DFT results

Li4Pt5O12 (C2/c, No. 15); r²SCAN; net Bader charge of oxygen -0.96 e
ScNiAl (Imma); r²SCAN; net magnetization 0.00 μ_B/atom